Simulation summary

Crystal  Symmetry  Case  Theory  Remark  Result
amorphous multicomponent oxide with In, Ga and Zn cations in a mole ratio of 3:2:1  -  O atom (neighbours Ga at 1.82 Å (which has 3 O), In at 2.14 Å (6 O), In at 2.17 Å (6 O); 2.98 Å from the defect) at an O vacancy (charge +1; the missing O was bonded to 1 In and 2 Ga; nearest metals Ga at 1.8 Å, Ga at 2.1 Å, In at 2.6 Å, Ga at 3.3 Å and Zn at 3.6 Å)  HSE06 on r2SCAN geometries  not checked against measurements; a learned potential made the glass; it may ionize in a larger cell; this form is never the stable one in HSE06  Fermi contact coupling A_iso of ¹⁷O -42.2 MHz; oxygen-17 principal hyperfine parameter A of smallest magnitude -34.5 MHz; intermediate-magnitude principal value of the ¹⁷O hyperfine tensor -34.8 MHz; ¹⁷O HFC tensor principal value of greatest magnitude -57.4 MHz
CO2 on non-crystalline Si3N4 with surface densities of 4.3 NH2 and 4.3 NH per nm²  -  coverage 0.86 × 10¹⁴ cm⁻², molecular state  HSE06-D3//r2SCAN+rVV10  not checked against measurements; one small patch, and a learned potential made the glass; the surface is metastable, as it has a lower form; at best metastable, as a reacted form is lower in r2SCAN+rVV10  energy of adsorption, negative when adsorption is favorable -0.45 eV
amorphous multicomponent oxide with In, Ga and Zn cations in a mole ratio of 10:1:1  -  In atom (with a share of the trapped electrons; neighbours O at 2.16, 2.17, 2.18, 2.23 and 2.33 Å; nearest metal In at 3.15 Å; 2.03 Å from the defect) at an O vacancy (charge 0; the missing O was bonded to 3 In; nearest metals In at 1.9 Å, In at 2.0 Å, In at 2.3 Å, In at 3.5 Å and In at 3.8 Å)  DFT (r2SCAN)  such values missed their lab check, which had only other elements; a learned potential made the glass; it may ionize in a larger cell  ¹¹⁵In nuclear quadrupole coupling constant (C_Q) 64 MHz; quadrupole asymmetry parameter η 0.84
amorphous multicomponent oxide with In, Ga and Zn cations in a mole ratio of 1:1:4  -  Zn atom (bonded to 4 O and 1 H; to 4 O without the defect; 1.89 Å from the defect) at an O vacancy holding two H (charge +2; as one H on metal and a hydroxyl; the missing O was bonded to 2 Ga and 1 Zn; nearest metals Ga at 1.8 Å, Zn at 1.9 Å, Ga at 2.0 Å, Ga at 3.2 Å and Ga at 3.4 Å)  HSE06 on r2SCAN geometries  such values missed their lab check; a learned potential made the glass  C_Q(⁶⁷Zn) -17.5 MHz
thermal ALD of Ni2Si on Ni-terminated δ-Ni2Si(100) (axes b < a < c) from Ni(tmeda)Cl2, then SiH4, then H2  -  doses: 10 Pa for 2 s then 100 Pa for 10 s then 100 Pa for 10 s, with 5 s purges, tmeda: tetramethylethylenediamine  a mean-field microkinetic model on rev-vdW-DF2 (worse than guessing on published processes)  this model missed its lab check; growth from the precursor alone may be false; the model has no sink for the precursor's carbon, so any that stays limits growth; some by-products' volatility is assumed; saturation is unsure, as dense layers rebuild the surface; by-products leave only because the model's crowding weakens their binding; unlimited, CVD-like growth from an endless supply of gas, off the film's composition, with solid C favoured; the amount may depend on the film's assumed reach  net Ni loading per cycle at T = 300 °C 32 atoms/nm²; net Si loading per cycle at T = 300 °C 63 atoms/nm²; net Ni loading per cycle at T = 400 °C 48 atoms/nm²; net Si loading per cycle at T = 400 °C 95 atoms/nm²
OH-terminated amorphous TiO2 (4.1 OH nm⁻²)  -  TiCl4 adsorbed on a full inhibitor layer of acetic acid (bound by AcOH + OH* → C2H3O2* + H2O; 4.1 per nm²), less one molecule per cell,, 1.46 nm² supercell  r2SCAN+rVV10  not checked against measurements; one patch of a glass that a learned potential made  non-dissociative adsorption energy (negative if bound) -0.82 eV
two-atom system of uncharged Si and In in free space  -  collision: head-on, energy: CM frame, electronic state: lowest found  scalar-relativistic CCSD(T)  not checked against measurements  closest-approach distance at 1 eV 1.928 Å; closest-approach distance at 3 eV 1.795 Å; closest-approach distance at 10 eV 1.568 Å; closest-approach distance at 30 eV 1.304 Å; closest-approach distance at 100 eV 1.019 Å; closest-approach distance at 300 eV 0.789 Å
Ru(0001) with 1.0 F per nm² on its terrace  -  etch step *RuOF + *F → RuOF2(g) (the Ru is an adatom, and takes F from the terrace), 1.01 nm² cell  r2SCAN+rVV10  -  ruthenium-fluorine distance in the transition-state geometry, for the bond that forms 2.64 Å; Ru-F interatomic distance at the saddle point, shorter of two bonds the reaction breaks 3.25 Å; Ru-F distance at the transition state, a bond that the reaction breaks, longer of two 5.46 Å; minimum possible magnitude of the TS imaginary frequency 139 cm-1
clean RuAl(110)  -  N atom (in C6H18N3Si; bonded to 2 C and Si, and to Ru of the surface) of reacted SiH(NMe2)3 (split into C6H18N3Si (on Ru) and H (on Ru)), areal coverage of 1.00 per square nanometer  r2SCAN on r2SCAN+rVV10 geometries  other products may be lower  ground-state q_Bader(N) -1.40 e; q_Bader(N) with the core hole (hole charge included) -1.28 e; Bader electrons gained by the adsorbate upon core-hole creation (overestimates the charge transfer) 0.67
O vacancy near where Al2O3 meets the cation-terminated (001) face of In0.5Ga0.5As  -  0.1 Å into the In0.5Ga0.5As from interface 1, the upper cation-terminated (001) face of In0.5Ga0.5As against Al2O3, total charge 0, reaction: the O vacancy + H2 → 2 H on its cations  r2SCAN+rVV10 + transition-state theory with a kT/h prefactor  one path at one site in one model; an end point may not be fully relaxed; not checked against measurements  common logarithm of the forward rate coefficient in s⁻¹, with zero-point correction, at 125 °C -11.8; common logarithm of the forward rate coefficient in s⁻¹, with zero-point correction, at 400 °C -1.5
clean W(110)  -  reaction HfCp2Me2 → Hf(C5H5)2Me* + Me* (HfCp2Me2 = bis(cyclopentadienyl)dimethylhafnium) at a full inhibitor layer of acetic acid (bound by AcOH → C2H3O2* + ½ H2; 7.4 per nm²), less one molecule per cell,, 1.48 nm² supercell  r2SCAN+rVV10  not checked against measurements; from a constrained structure, not a true saddle; the inhibitors move aside, over an unknown barrier  TS energy relative to separated reactants 4.85 eV; barrier height measured from the adsorbed state 5.34 eV; ETS(inhibited) − ETS(uninhibited), each at its best site 7.25 eV
gas-phase dissociative electron attachment e⁻ + SnMe(SiH3) → SnMe⁻ + SiH3  -  -  CCSD(T)//ωB97X-D3(BJ)  not checked against measurements  minimum energy thermochemically required for the reaction at 0 K 1.25 eV
In-Ga-O in the amorphous phase (In:Ga at. ratio 1:5)  -  O atom (bonded to 1 In and 2 Ga at 1.84 to 2.15 Å), sample 2, generated by quenching, no defect introduced  LAK on r2SCAN geometries  such values missed their lab check; a learned potential made the glass  nuclear quadrupole coupling constant C_Q of ¹⁷O 4.26 MHz
OH-terminated amorphous SiO2 (4.1 OH nm⁻²)  -  reaction [C2F3O2]* + Hf(NMe2)4 → NMe2* + [C2F3O2]Hf(NMe2)3 (Hf(NMe2)4 = tetrakis(dimethylamido)hafnium) at a full inhibitor layer of CF3COOH (bound by CF3COOH + OH* → C2O2F3* + H2O; 3.4 per nm²), cell footprint 1.45 nm², gas pressure set to 10 Pa  transition-state theory on rev-vdW-DF2//r2SCAN+rVV10  not checked against measurements; a higher saddle may lie on the way; from a constrained structure, not a true saddle; one patch of a glass that a learned potential made; the by-product is still bonded; the slab has a lower form; with estimated vibrations  log10 of the backward rate constant (s⁻¹) at 250 °C 9.0
cubic diamond (carbon)  -  Ru_{i} defect  DFT (r2SCAN)  this charge state isn't settled  Q_Bader(Ru), q = 0 0.76 e
tetragonal NbAs (niobium arsenide)  No. 109  suspended (001)-oriented film, 2.36 nm in thickness,, 16-atomic-layer slab, asymmetrically terminated, topmost layer Nb  PBEsol on rescaled r2SCAN geometries  not checked against measurements  excess energy with respect to bulk at 0 K 0.202 eV per atom; (E − E_bulk)/A at 0 K (A the nominal surface area) 2.19 J/m^2
wurtzite zinc oxide  -  Ag_{Zn} defect, charge 0, spin 1/2, about C3v symmetry, nucleus: Zn with 4 O at 1.94 to 1.98 Å, 3.3 Å from the atom with the most spin, mean of 6 alike  r2SCAN on HSE06 geometries  the isotropic part lacks core polarization  ⁶⁷Zn Fermi contact parameter a -2.21 MHz; b(⁶⁷Zn) (hyperfine convention A∥ = a + 2b) -0.23 MHz
the transition state of the gas-phase reaction MoCl5 + cyclo[CH2SiH2CH2SiH2] → Mo(CH2SiH2CH2SiH2Cl)Cl4  -  doublet path; second reactant: a molecular model of a carbosilane ring of two Si; surface modeled: a low-k organosilicate  ωB97X-V  -  d(Mo–Cl) of the breaking bond 2.48 Å; Mayer bond order of the breaking Mo–Cl bond 0.71; d(Si–C) of the breaking bond 2.20 Å; Mayer bond order of the breaking Si–C bond 0.51; forming Mo–C bond length 2.26 Å; Mayer bond order between the bond-forming Mo and C atoms 0.73
[Cu(C6H15NO3)(H2O)]⁺ in aqueous solution  -  roughly tetrahedral, singlet, ligand bound by 2 alcohol OH and 1 amine N, protonated at alcohol O and coordinated alcohol O ×2; ligand, in any protonation state: triethanolamine  ωB97M-V/SMD//B3LYP-D4 with no outer waters  -  highest occupied MO energy -8.112 eV; LUMO energy level (E_LUMO, potentially a diffuse state) 0.665 eV; continuum solvation energy -239.4 kJ/mol; μ about the COM 2.92 D
F⁻ formation from gaseous TiF4(C2H4) by electron-induced ion-pair dissociation, leaving TiF3(C2H4)⁺  -  -  PBE0-D3(BJ)//ωB97X-D3(BJ)  not checked against measurements  minimum energy thermochemically required for the reaction at 0 K 9.72 eV
monoclinic ZrO2  P21/c  Re on Zr's site, net spin 1 μB at charge +2 and 2 μB at charge +1  HISS  this method missed its lab check  (2+/+) double donor level above the valence band 2.26 eV; (2+/+) double donor level below the conduction band 3.88 eV
wurtzite gallium nitride  -  Ge_{Ga}-Va_{Ga}, lowest-energy configuration for each charge state  DD-r2SCAN  not checked against measurements  relaxation volume in charge state -2 with the Fermi level at the valence band maximum 2.0 Å3; ΔV_rel (q = -2, EF = EC) -10.1 Å3; gradient of formation energy against tensile biaxial strain, (001) plane, charge -2, p-type limit (EF at VBM) 1 meV/%; dE_f/dε for uniaxial stress ∥ [100] (ε > 0 in tension, q = -2, EF = E_VBM, min. over orientations) -2 meV/%; maximum strain derivative of the defect formation energy over orientations, uniaxial tension along [100], charge state -2, Fermi level at the VBM 2 meV/%
atomic hydrogen adsorbed on the Si-terminated (112) surface of tetragonal MoSi2 with 12.1 preadsorbed silicon atoms per nm²  -  surface cell area 1.24 nm²  optB88-vdW//rev-vdW-DF2  the same calculation in rev-vdW-DF2 missed its lab check on clean surfaces; the surface itself rearranges; the layer rearranges into a lower form than its reference  formation energy E_f with respect to gaseous H2 -0.61 eV; adsorption energy relative to that on the clean surface (positive = destabilized) -0.07 eV
two-atom system of uncharged Cl and I in free space  -  most stable electronic state found, E = 0 for the dissociated atoms  scalar-relativistic ωB97M-V  not checked against measurements  two-body interaction energy at 1.2 Å separation 75.67 eV; two-body interaction energy at 1.3 Å separation 49.90 eV; two-body interaction energy at 1.4 Å separation 32.01 eV; two-body interaction energy at 1.5 Å separation 19.81 eV; two-body interaction energy at 1.6 Å separation 11.62 eV; two-body interaction energy at 1.8 Å separation 2.627 eV
CH3C(CH)NC* on Co/Si-terminated CoSi(100)  -  -  rev-vdW-DF2  -  closest C(ads)–Co(surf) contact 1.79 Å; closest C(ads)–Si(surf) contact 1.88 Å; longest C-N bond length in the adsorbate 1.40 Å; maximum C–C bond distance in the adsorbate 1.51 Å; intramolecular C–H bond length of the adsorbed species 1.10 Å
zinc blende SiGe  No. 216  Cu_{Si} defect, an ordered alloy, charge -2, spin 1/2, about Cs symmetry, nucleus: Ge with 1 Cu at 2.36 Å and 3 Si at 2.38 to 2.41 Å, with the most spin  DD-PBE0 on HSE06 geometries  the isotropic part lacks core polarization  ⁷³Ge isotropic HF parameter a -77.9 MHz; uniaxial part (A∥ − A_iso)/2 of the Ge-73 hyperfine tensor -8.90 MHz
two-atom system of uncharged Cu and Rh in free space  -  lowest electronic state obtained, classical binary collision, repulsive part of the potential only, energy in the centre-of-mass frame  scalar-relativistic r2SCAN  not checked against measurements  cross section for momentum transfer at an energy of 100 eV 3.96 Å²; cross section for momentum transfer at an energy of 300 eV 2.52 Å²; cross section for momentum transfer at an energy of 1000 eV 1.41 Å²; cross section for momentum transfer at an energy of 3000 eV 0.773 Å²
monoclinic hafnium oxide  -  O_{i}-O_{i}, charge +1, spin 1/2, about C1 symmetry, nucleus: O with 1 O at 1.37 Å and 3 Hf at 2.18 to 2.35 Å, 1.37 Å from the atom with the most spin  PBEsol on HSE06 geometries  -  ¹⁷O hyperfine coupling (Axx + Ayy + Azz)/3 -8.74 MHz; axial component of the ¹⁷O hyperfine tensor, (A∥ − A_iso)/2 -25.1 MHz; ¹⁷O quadrupolar coupling constant CQ -14.4 MHz; site spin magnetisation (Voronoi-cell integration) 0.134 electrons
dysprosium-doped tetragonal Hf0.5Zr0.5O2 (space group P42/nmc) with Dy on 12.5% of its cation sites and compensating vacancies on 3.12% of its O sites  -  fully relaxed, single Hf14Zr14Dy4O62 SQS  hybrid DFT (HSE06)  the same calculation in r2SCAN+rVV10 missed its lab check; the tetragonal cell is distorted, and is tetragonal only on average; nearer to cubic than to tetragonal  orientationally averaged static dielectric constant, clamped cell 30.2; smallest principal component of the clamped static dielectric tensor 25.4; intermediate principal static κ at fixed strain 31.0; greatest principal value of the static relative permittivity tensor at zero strain change 34.2
MgZn2-type Cu2Cd  -  r2SCAN-relaxed structure  r2SCAN + Boltzmann transport with a constant mean free path  this method missed its lab check; the bands' parts of the mean Hall coefficient nearly cancel, so unequal scattering could change even its sign  low-field ordinary Hall constant at 295 K for a field applied along the a direction (positive if hole-like) -0.590 ×10⁻¹⁰ m³/C; low-field ordinary Hall coeff. (295 K, B ∥ c, n-type negative) -0.767 ×10⁻¹⁰ m³/C; low-field ordinary Hall constant at 295 K, averaged over field directions (positive if hole-like) -0.649 ×10⁻¹⁰ m³/C
elementary step SiCl2I* + * → SiClI* + Cl* on Mo3Si(110) with Si termination  -  -  rev-vdW-DF2  this method missed its lab check  forward activation barrier from the adsorbed reactant 0.35 eV
gas-phase dissociative ionization e⁻ + tBuNH2 → CH3C(CH2)(CH3)NH2 + H⁺ + 2 e⁻  -  parent molecule: tert-butylamine  CCSD(T)//ωB97X-D3(BJ)  -  minimum energy thermochemically required for the reaction at 0 K 17.92 eV